initially bare Ag(111), after adsorbing 6.9 N per nm², removal of one surface atom as Ag(g), 0.86 nm² cell
functional: RPBE//r²SCAN+rVV10
remark: not checked against measurements; a rebuilt layer, which a real surface needn't reach; an upper bound
removal energy (at the easiest site found, with any ligands taken from the surface): 2.65 eV

OH-capped Si(111) with 7.8 OH per nm² swapped for Cl (one OH on every top Si before exchange), removal of one surface atom as SiCl(g), 1.15 nm² cell
functional: rev-vdW-DF2//r²SCAN+rVV10
remark: not checked against measurements; an upper bound
removal energy (at the easiest site found, with any ligands taken from the surface): 5.66 eV

initially bare tetragonal SrTiO3(001), TiO2-ended, after adsorbing 9.9 HCl per nm², removal of one surface atom as H2O(g), 1.21 nm² cell
functional: rev-vdW-DF2//r²SCAN+rVV10
remark: not checked against measurements; a rebuilt layer, which a real surface needn't reach; an upper bound
removal energy (at the easiest site found, with any ligands taken from the surface): 1.68 eV

monolayer-H-terminated 4H-SiC(0001̄), one H per surface C atom, after adsorbing 2.0 H per nm², removal of one surface atom as SiH4(g), 0.98 nm² cell
functional: rev-vdW-DF2//r²SCAN+rVV10
remark: not checked against measurements; a rebuilt layer, which a real surface needn't reach; an upper bound; on the hexagonally stacked one of this polytype's two terraces
removal energy (at the easiest site found, with any ligands taken from the surface): 5.19 eV

initially clean amorphous HfO₂ after adsorption of 5.0 HBr/nm², removal of one surface atom as HfBr4(g), 1.20 nm² cell
functional: HSE06//r²SCAN+rVV10
remark: not checked against measurements; a rebuilt layer, which a real surface needn't reach; an upper bound; one patch of a glass that a learned potential made
removal energy (at the easiest site found, with any ligands taken from the surface): 3.05 eV

initially bare cubic TaN(100), after adsorbing 2.6 H per nm², removal of one surface atom as TaH(g), 0.77 nm² cell
functional: RPBE//r²SCAN+rVV10
remark: not checked against measurements; an upper bound; r2SCAN+rVV10's magnetism here may be an artefact; the starting surface has a lower form
removal energy (at the easiest site found, with any ligands taken from the surface): 7.65 eV

S adsorbed on clean Ir(100), coverage 0.9 nm⁻², removal of one surface atom as Ir(g), 1.18 nm² cell
functional: rev-vdW-DF2//r²SCAN+rVV10
remark: not checked against measurements; an upper bound
removal energy (at the easiest site found, with any ligands taken from the surface): 8.42 eV

initially bare GaAs(110), after adsorbing 1.5 H per nm², removal of one surface atom as GaH(g), 1.35 nm² cell
functional: rev-vdW-DF2//r²SCAN+rVV10
remark: not checked against measurements; an upper bound
removal energy (at the easiest site found, with any ligands taken from the surface): 3.01 eV

amorphous Al₂O₃ with F (rearranged, 3.6 O replaced per nm², 2 F added per O removed), removal of one surface atom as AlF3(g), 1.11 nm² cell
functional: rev-vdW-DF2//r²SCAN+rVV10
remark: not checked against measurements; a rebuilt layer, which a real surface needn't reach; an upper bound; one patch of a glass that a learned potential made
removal energy (at the easiest site found, with any ligands taken from the surface): 4.79 eV

rearranged form of bare C54-TiSi₂(001), after adsorbing 30.6 F per nm², removal of one surface atom as TiF3(g), 1.57 nm² cell
functional: RPBE//r²SCAN+rVV10
remark: not checked against measurements; a rebuilt layer, which a real surface needn't reach; an upper bound; r2SCAN+rVV10's magnetism here may be an artefact
removal energy (at the easiest site found, with any ligands taken from the surface): 1.10 eV

H adsorbed on clean Mo(100), coverage 20.2 nm⁻², removal of one surface atom as Mo(g), 0.79 nm² cell
functional: rev-vdW-DF2//r²SCAN+rVV10
remark: not checked against measurements; an upper bound; r2SCAN+rVV10's magnetism here may be an artefact
removal energy (at the easiest site found, with any ligands taken from the surface): 7.68 eV

O adsorbed on clean Au(111), coverage 27.5 nm⁻², removal of one surface atom as AuO(g), 0.87 nm² cell
functional: r²SCAN+rVV10
remark: not checked against measurements; a rebuilt layer, which a real surface needn't reach; an upper bound
removal energy (at the easiest site found, with any ligands taken from the surface): 5.21 eV

Si₀.₅Ge₀.₅(100) p(2×2) buckled-dimer surface with 8.2 H atoms nm⁻² adsorbed on the initially clean surface, removal of one surface atom as SiH2(g), 1.23 nm² cell
functional: rev-vdW-DF2//r²SCAN+rVV10
remark: not checked against measurements; a rebuilt layer, which a real surface needn't reach; an upper bound; one random arrangement of the alloy
removal energy (at the easiest site found, with any ligands taken from the surface): 4.33 eV

Cl-passivated Ge(111), one Cl per top Ge, with 14.4 nm⁻² O added by adsorption, removal of one surface atom as GeO(g), 1.25 nm² cell
functional: RPBE//r²SCAN+rVV10
remark: not checked against measurements; a rebuilt layer, which a real surface needn't reach; an upper bound
removal energy (at the easiest site found, with any ligands taken from the surface): 3.19 eV

O adsorbed on clean Rh(111), coverage 24.1 nm⁻², removal of one surface atom as Rh(g), 0.75 nm² cell
functional: RPBE//r²SCAN+rVV10
remark: not checked against measurements; a rebuilt layer, which a real surface needn't reach; an upper bound; r2SCAN+rVV10's magnetism here may be an artefact
removal energy (at the easiest site found, with any ligands taken from the surface): 5.00 eV

HCl-dosed m-WO₃(001), initially clean, at an uptake of 5.5 HCl nm⁻², removal of one surface atom as WO2Cl2(g), 1.08 nm² cell
functional: RPBE//r²SCAN+rVV10
remark: not checked against measurements; an upper bound
removal energy (at the easiest site found, with any ligands taken from the surface): 0.78 eV

F adsorbed on clean Ru(101̄0), coverage 6.5 nm⁻², removal of one surface atom as RuF4(g), 0.92 nm² cell
functional: r²SCAN+rVV10
remark: not checked against measurements; an upper bound; its electronic state is in doubt; r2SCAN+rVV10's magnetism here may be an artefact
removal energy (at the easiest site found, with any ligands taken from the surface): 7.15 eV

bare TiN(100) following sulfur adsorption, 5.6 × 10¹⁴ cm⁻² S added, removal of one surface atom as Ti(g), 0.71 nm² cell
functional: RPBE//r²SCAN+rVV10
remark: not checked against measurements; a rebuilt layer, which a real surface needn't reach; an upper bound
removal energy (at the easiest site found, with any ligands taken from the surface): 8.15 eV

F-covered GaN(0001) having three F atoms for each four uppermost Ga, at an adsorbed HF coverage of 3.8 nm⁻², removal of one surface atom as NH3(g), 1.05 nm² cell
functional: HSE06//r²SCAN+rVV10
remark: not checked against measurements; a rebuilt layer, which a real surface needn't reach; an upper bound; the polar slab has an unscreened field
removal energy (at the easiest site found, with any ligands taken from the surface): 1.99 eV

(0001) face of β-Si₃N₄ (6.0 OH + 6.0 NH per nm²) after adsorption of 2.7 HCl per nm², removal of one surface atom as SiCl4(g), 1.50 nm² cell
functional: r²SCAN+rVV10
remark: not checked against measurements; a rebuilt layer, which a real surface needn't reach; an upper bound; the starting surface has a lower form
removal energy (at the easiest site found, with any ligands taken from the surface): 5.21 eV

O adsorbed on clean Pd(111), coverage 7.6 nm⁻², removal of one surface atom as Pd(g), 0.79 nm² cell
functional: RPBE//r²SCAN+rVV10
remark: not checked against measurements; a rebuilt layer, which a real surface needn't reach; an upper bound; its electronic state is in doubt; r2SCAN+rVV10's magnetism here may be an artefact
removal energy (at the easiest site found, with any ligands taken from the surface): 3.25 eV

bare InP(110) following bromine adsorption, 2.7 × 10¹⁴ cm⁻² Br added, removal of one surface atom as InBr3(g), 1.47 nm² cell
functional: r²SCAN+rVV10
remark: not checked against measurements; a rebuilt layer, which a real surface needn't reach; an upper bound
removal energy (at the easiest site found, with any ligands taken from the surface): 5.22 eV

slab of AlN(0001) passivated with OH on ¾ of its uppermost Al atoms and H₂O on the remaining ¼, at an added HCl coverage of 6.0 per nm², removal of one surface atom as NH3(g), 1.00 nm² cell
functional: HSE06//r²SCAN+rVV10
remark: not checked against measurements; a rebuilt layer, which a real surface needn't reach; an upper bound; the polar slab has an unscreened field; the starting surface has a lower form
removal energy (at the easiest site found, with any ligands taken from the surface): 0.68 eV

I adsorbed on clean W(110), coverage 7.1 nm⁻², removal of one surface atom as WI(g), 0.85 nm² cell
functional: rev-vdW-DF2//r²SCAN+rVV10
remark: not checked against measurements; an upper bound
removal energy (at the easiest site found, with any ligands taken from the surface): 9.69 eV